Calculated properties

an optimally tuned hybrid gives beta-Al$_2$TiO$_5$ a calculated band gap E$_g$ of 5.77 eV.

HSE06 predicts that melilite-type La$_2$Be$_2$GeO$_7$ has a calculated band gap E$_g$ of 5.95 eV.

HSE06 predicts that Ag1 Al1 Mg2 Po4 (space group No. 121) has a calculated band gap E$_g$ of 1.19 eV.

r²SCAN+rVV10 predicts that Cl1 I3 Nb1 (space group No. 12) has a calculated band gap E$_g$ of 0.24 eV.